{"formula": "InTa3O9", "sg": "P21/m", "xc": "HSE", "E_f [eV atom⁻¹]": -2.65}